lithium metaaluminate [P41212], -0.8% equibiaxial strain in (001)
functional: PET-MAD-S 1.6+D3(BJ) (machine-learned potential)
strain energy: 0.637 meV per atom
avg. in-plane stress (+ = tension): -1.246 GPa

Mo3ReS8 [P-6m2], under an applied pressure of 1.5 GPa
functional: GFN1-xTB (tight binding)
remark: doubtful: it relaxed to a cell whose proportions differ from the given one's by over 8%
mean atomic volume: 17 A^3/atom